{"formula": "tetragonal Cs2PdICl5", "sg": "I4mm", "xc": "DFT-r2SCAN", "net moment [μB per atom]": 0.00}
{"formula": "GdO(OH)", "sg": "P21", "xc": "r²SCAN+rVV10", "density [g/cm³]": 6.90, "energy above competing phases [meV/atom]": -28, "cohesive energy [eV/atom]": 5.91}
{"formula": "Ba2MnSiO6", "sg": "Pmc21", "xc": "r²SCAN+U", "volume [Å³ per atom]": 15.3}
{"formula": "triclinic cesium thallium chromium telluride (CsTl2CrTe3)", "sg": "P1", "xc": "DFT-r2SCAN", "energy of formation [eV per atom]": -0.59}